A (110) slab of cubic La₃SnC (Pm3̄m) was studied in r²SCAN (remark: perhaps lowered by a distortion), where its γ_surf equals 0.83 J/m^2.